First-principles data

We ran r²SCAN+rVV10 on Ga$_2$Mg$_2$S$_4$Te (P$\bar{3}$m1, no. 164) and found that its mass per unit volume is 3.74 g cm⁻³, its E$_{compound}$ − E$_{competing}$ phases is 124 meV atom⁻¹, its E$_{coh}$ per atom is 3.74 eV/atom and its DOS at the Fermi level is 0.09 per eV per atom. We ran r²SCAN+U on O$_6$PdV$_2$ (P$\bar{1}$, no. 2) (temperature: 300) and found that its lattice thermal conductivity along the c axis at 300 K (BTE, r2SCAN+U) is 5.40 W/mK. When BaLaSmCuO5 (Cmmm) is calculated with r²SCAN+U (remark: 4f moments left out; the magnetic order is undecided), the largest atomic magnetic moment is 0.63 μB, the volume magnetization μ$_{0M}$ is 0.09 T and the magnetic energy difference ΔE = E$_{other}$ − E$_{FM}$ (lowest-energy other order) is 0.0 meV per magnetic atom. We ran HSE06, on the structure from r²SCAN+U, of the electrons alone, at long wavelengths on Cu$_2$NiO$_6$Te (I2$_1$2$_1$2$_1$, no. 24) and found that its refractive index from the HSE06 hybrid functional is 2.081 and its birefringence Δn calculated with HSE06 is 0.012. When thortveitite-type scandium pyrosilicate is calculated with r²SCAN, the r2SCAN phonon thermal conductivity κ$_{ph}$ in the direction of best heat conduction at 300 K is 9.84 W/mK. We ran spin-polarised G0W0 from r²SCAN+U on calcite-type VBO3 (R-3c) (start: r²SCAN+U) and found that its energy of the lowest unoccupied d state above the CBM (G0W0 from r2SCAN+U) is 0.00 eV. When the (11-23) surface of ScNbPd2Sn2 (R3m) is calculated with r²SCAN (remark: may be polar), the surface energy σ is 1.62 J/m^2. When alpha-manganese(II) molybdate is calculated with r²SCAN+U+rVV10, the lowest optic-mode frequency ω$_{opt}$,min is -23 cm⁻¹. When a (001)-oriented Bi$_2$ErIO$_4$ surface (P4/mmm, no. 123) is calculated with r²SCAN+rVV10, the surface energy σ is 0.44 J/m^2. We ran r²SCAN+rVV10 on LaTaO4 (Cmc21) and found that its mass per unit volume is 7.86 g cm⁻³, its E$_{compound}$ − E$_{competing}$ phases is -49 meV atom⁻¹ and its E$_{coh}$ per atom is 7.56 eV/atom. When Cs$_2$LiMnO$_4$ (Cmc2$_1$, no. 36) is calculated with Boltzmann equation in r²SCAN+U, the relative contribution of phonon coherences to the lattice thermal conductivity at 300 K (BTE, r2SCAN+U) is 16.51 % and the r2SCAN+U BTE mode-averaged phonon linewidth normalized by frequency at 300 K is 4.26 %. When AuSbSr$_2$ (Fm$\bar{3}$m, no. 225) is calculated with r²SCAN+rVV10, the E$_f$ is -1.06 eV/atom. We ran r²SCAN on Mg$_4$PdY (Pmma, no. 51) and found that its electron–phonon coupling constant times mean square phonon energy is 98.6 meV² and its α²F-weighted log-average phonon energy from r2SCAN, including any correction for SOC is 13.6 meV. We ran r²SCAN on the (110) surface of LiPN2 (I-42d) and found that its surface energy σ is 2.08 J/m^2. We ran r²SCAN+rVV10 on Ag$_2$HgSe$_3$SnTe (Cm, no. 8) and found that its net spin moment is 0.00 μB per atom. When CdCuPd$_2$ (I4/mmm, no. 139) is calculated with r²SCAN, with independent particles, the imaginary refractive index k of the film at 248 nm is 1.79 and the film refractive index at 248 nm is 1.45.